Simulation summary

r²SCAN with HSE06's shift run on La0.55Si0.45O0.792N0.622 glass (remark: a learned potential made the glass) finished: calculated optical band gap (Tauc) = 3.90 eV, refractive index at 633 nm = 2.114
r²SCAN with HSE06's shift run on Ga12As33Se55 glass (remark: a learned potential made the glass) finished: refractive index at 1550 nm = 2.877
r²SCAN+rVV10 run on (Al2O3)0.462(Y2O3)0.218(SrO)0.319 glass (remark: a learned potential made the glass) finished: mass per unit volume = 3.942 g/cm^3, E = 102 GPa, average number of nearest neighbors per cation = 5.23, average nearest-neighbor bond length = 2.143 Å, energy of formation ΔE_f = -3.41 eV/atom
DFT (r2SCAN) run on Al0.43Si0.4La0.17O0.997N0.469 glass (remark: a learned potential made the glass) finished: per-atom formation energy = -2.507 eV/atom
r²SCAN+rVV10 run on (Al2O3)0.267(P2O5)0.233(B2O3)0.224(SiO2)0.276 glass (remark: a learned potential made the glass) finished: mass per unit volume = 2.296 g/cm^3, E = 54.2 GPa, average number of nearest neighbors per cation = 3.79, average nearest-neighbor bond length = 1.585 Å, energy of formation ΔE_f = -2.75 eV/atom
r²SCAN with HSE06's shift run on (Bi2O3)0.333(PbO)0.667 glass (remark: a learned potential made the glass) finished: calculated optical band gap (Tauc) = 2.85 eV, refractive index at 633 nm = 2.334
r²SCAN with HSE06's shift run on amorphous Zn45Sn25Ga18Hf12 oxide (remark: a learned potential made the glass) finished: refractive index at 633 nm = 2.002
r²SCAN+rVV10 run on (SiO2)0.919(La2O3)0.081 glass (remark: a learned potential made the glass) finished: mass per unit volume = 2.895 g/cm^3, E = 64.5 GPa, average number of nearest neighbors per cation = 4.34, average nearest-neighbor bond length = 1.810 Å, energy of formation ΔE_f = -3.09 eV/atom
r²SCAN with HSE06's shift run on Al0.39Si0.31Hf0.21Zr0.09O0.722N0.722 glass (remark: a learned potential made the glass) finished: calculated optical band gap (Tauc) = 3.91 eV, refractive index at 633 nm = 2.072
r²SCAN with HSE06's shift run on Ag9Se91 glass (remark: a learned potential made the glass; this method failed a lab check: Tauc gap, between like materials) finished: calculated optical band gap (Tauc) = 1.06 eV
r²SCAN with HSE06's shift run on (Al2O3)0.55(TiO2)0.45 glass (remark: a learned potential made the glass) finished: calculated optical band gap (Tauc) = 4.28 eV, refractive index at 633 nm = 1.923
r²SCAN+rVV10 run on (SiO2)0.667(B2O3)0.167(P2O5)0.167 glass (remark: a learned potential made the glass) finished: mass per unit volume = 2.214 g/cm^3, E = 51.7 GPa, average number of nearest neighbors per cation = 3.83, average nearest-neighbor bond length = 1.548 Å, energy of formation ΔE_f = -2.66 eV/atom
r²SCAN+rVV10 run on (Nb2O5)0.46(TiO2)0.54 glass (remark: a learned potential made the glass) finished: mass per unit volume = 4.293 g/cm^3, E = 83.2 GPa, average number of nearest neighbors per cation = 5.58, average nearest-neighbor bond length = 1.947 Å, energy of formation ΔE_f = -2.99 eV/atom
DFT (r2SCAN) run on (B2O3)0.429(MgO)0.314(ZrO2)0.257 glass (remark: a learned potential made the glass) finished: ε_s = 8.54
r²SCAN with HSE06's shift run on amorphous In53Zn36Mg11 oxide (remark: a learned potential made the glass) finished: refractive index at 633 nm = 2.118
DFT (r2SCAN) run on (ZnO)0.473(Al2O3)0.229(In2O3)0.198(Ga2O3)0.099 glass (remark: a learned potential made the glass) finished: ε_s = 12.8
r²SCAN with HSE06's shift run on (In2O3)0.754(SiO2)0.246 glass (remark: a learned potential made the glass) finished: refractive index at 633 nm = 2.035
r²SCAN+rVV10 run on Hf0.51Al0.49O0.99N0.51 glass (remark: a learned potential made the glass) finished: mass per unit volume = 7.097 g/cm^3, E = 166 GPa, average number of nearest neighbors per cation = 5.15, average nearest-neighbor bond length = 2.005 Å, energy of formation ΔE_f = -2.76 eV/atom
r²SCAN with HSE06's shift run on Ga26Se74 glass (remark: a learned potential made the glass) finished: refractive index at 1550 nm = 2.708
DFT (r2SCAN) run on Co57Si14B29 glass (remark: a learned potential made the glass) finished: mass per unit volume = 7.315 g/cm^3, mean number of nearest neighbours = 11.4, average nearest-neighbor bond length = 2.337 Å, energy of formation ΔE_f = -0.105 eV/atom
DFT (r2SCAN) run on (HfO2)0.824(Nb2O5)0.176 glass (remark: a learned potential made the glass) finished: ε_s = 20.5
DFT (r2SCAN) run on (Y2O3)0.639(ZrO2)0.361 glass (remark: a learned potential made the glass) finished: ε_s = 18.9
r²SCAN+rVV10 run on amorphous Zr81Hf14Si5 oxide (remark: a learned potential made the glass) finished: mass per unit volume = 6.062 g/cm^3, E = 148 GPa, average number of nearest neighbors per cation = 6.61, average nearest-neighbor bond length = 2.122 Å, energy of formation ΔE_f = -3.64 eV/atom
r²SCAN+rVV10 run on (SnO2)0.642(In2O3)0.235(SiO2)0.123 glass (remark: a learned potential made the glass) finished: mass per unit volume = 6.299 g/cm^3, E = 113 GPa, average number of nearest neighbors per cation = 5.66, average nearest-neighbor bond length = 2.072 Å, energy of formation ΔE_f = -1.89 eV/atom
r²SCAN+rVV10 run on Si13C68O6H13 glass (2.503 g/cc) (remark: a learned potential made the glass) finished: E = 239 GPa, mean number of nearest neighbours = 3.37, average nearest-neighbor bond length = 1.601 Å, energy of formation ΔE_f = 0.146 eV/atom, hydrostatic pressure = 5.0 GPa
r²SCAN with HSE06's shift run on (ZnO)0.532(In2O3)0.156(SnO2)0.312 glass (remark: a learned potential made the glass) finished: refractive index at 633 nm = 2.127
r²SCAN with HSE06's shift run on (ZnO)0.466(SiO2)0.243(SnO2)0.233(In2O3)0.058 glass (remark: a learned potential made the glass) finished: refractive index at 633 nm = 1.912
r²SCAN with HSE06's shift run on As27Se65S8 glass (remark: a learned potential made the glass; this method failed a lab check: Tauc gap, between like materials) finished: calculated optical band gap (Tauc) = 1.53 eV
r²SCAN with HSE06's shift run on Ga20Ge16Se64 glass (remark: a learned potential made the glass) finished: refractive index at 1550 nm = 2.495
r²SCAN+rVV10 run on Sb28Se30S42 glass (remark: a learned potential made the glass) finished: mass per unit volume = 4.173 g/cm^3, E = 18.7 GPa, average nearest-neighbor bond length = 2.476 Å, energy of formation ΔE_f = -0.0871 eV/atom
DFT (r2SCAN) run on Fe76Ni14Hf10 glass (remark: a learned potential made the glass) finished: mass per unit volume = 8.942 g/cm^3, mean number of nearest neighbours = 12.5, average nearest-neighbor bond length = 2.626 Å, energy of formation ΔE_f = 0.0353 eV/atom
DFT (r2SCAN) run on amorphous Ge19Te44Se37 (remark: a learned potential made the glass) finished: ε_s = 15.9